Q: What does r2SCAN+rVV10 give for Mo substituting for Co at the coincidence interface of Si-terminated CoSi2(111) with two sheets of graphene (one solute atom per 1.10 nm², matched at 3:7 surface cells, rotated by 10.9°, graphene strained by 0.1% and 0.1%) (remark: not checked against measurements; an idealized interface, with no sites tried inside the graphene; a lower, rearranged form isn't counted)?
A: The segregation energy from its most stable form, off the lattice sites beside an empty Co site, in bulk CoSi2 (negative if bound) (most stable site) is -0.68 eV.